Computed values

- C8H10 [P21/c], at 3 GPa: HSE06+D3 calculated E$_{g}$ 5.0 eV